Compound	Space group	Functional	Result
Sr2ZnGa5	Cmcm	r2SCAN	states at the Fermi level per eV per atom of its element (Sr 4d) 0.34; states at the Fermi level per eV per atom of its element (Zn 3d) 0.007; states at the Fermi level per eV per atom of its element (Ga 4s) 0.022; states at the Fermi level per eV per atom of its element (Ga 4p) 0.24
Pt2Au3Zn4	C2/m	r2SCAN	states at the Fermi level per eV per atom of its element (Pt 5d) 0.17; states at the Fermi level per eV per atom of its element (Au 5d) 0.056; states at the Fermi level per eV per atom of its element (Zn 3d) 0.006
HfGa2Al	I4/mmm	r2SCAN	states at the Fermi level per eV per atom of its element (Hf 5d) 0.61; states at the Fermi level per eV per atom of its element (Ga 4s) 0.012; states at the Fermi level per eV per atom of its element (Ga 4p) 0.13; states at the Fermi level per eV per atom of its element (Al 3p) 0.089
Zr4CoSi	P4/mcc	r2SCAN	states at the Fermi level per eV per atom of its element (Zr 4d) 0.93; states at the Fermi level per eV per atom of its element (Co 3d) 0.75; states at the Fermi level per eV per atom of its element (Si 3p) 0.18
TiRh	Cmcm	r2SCAN	states at the Fermi level per eV per atom of its element (Ti 3d) 0.59; states at the Fermi level per eV per atom of its element (Rh 4d) 0.26
RhIrSe6	P-1	r2SCAN	states at the Fermi level per eV per atom of its element (Rh 4d) 0.015; states at the Fermi level per eV per atom of its element (Ir 5d) 0.023; states at the Fermi level per eV per atom of its element (Se 4p) 0.012
Ca3Mg4Ge4	Immm	r2SCAN	states at the Fermi level per eV per atom of its element (Ca 3d) 0.14; states at the Fermi level per eV per atom of its element (Ge 4s) 0.014; states at the Fermi level per eV per atom of its element (Ge 4p) 0.14
WPd12Zn3	P4/mmm	r2SCAN	states at the Fermi level per eV per atom of its element (W 5d) 0.61; states at the Fermi level per eV per atom of its element (Pd 4d) 0.69; states at the Fermi level per eV per atom of its element (Zn 3d) 0.012
Y4Co3In16	P4/mmm	r2SCAN	states at the Fermi level per eV per atom of its element (Y 4d) 0.29; states at the Fermi level per eV per atom of its element (Co 3d) 0.52; states at the Fermi level per eV per atom of its element (In 5s) 0.026; states at the Fermi level per eV per atom of its element (In 5p) 0.13
LaMgCo	Cmcm	r2SCAN	states at the Fermi level per eV per atom of its element (La 5d) 0.48; states at the Fermi level per eV per atom of its element (La 4f) 0.058; states at the Fermi level per eV per atom of its element (Co 3d) 0.29
La8Co2Ru	C2/m	r2SCAN	states at the Fermi level per eV per atom of its element (La 5d) 0.79; states at the Fermi level per eV per atom of its element (La 4f) 0.077; states at the Fermi level per eV per atom of its element (Co 3d) 0.32; states at the Fermi level per eV per atom of its element (Ru 4d) 0.31
LaMgInBi3	P21/m	r²SCAN+rVV10	states at the Fermi level per eV per atom of its element (La 5d) 0.32; states at the Fermi level per eV per atom of its element (La 4f) 0.10; states at the Fermi level per eV per atom of its element (In 5s) 0.18; states at the Fermi level per eV per atom of its element (In 5p) 0.11; states at the Fermi level per eV per atom of its element (Bi 6s) 0.018; states at the Fermi level per eV per atom of its element (Bi 6p) 0.22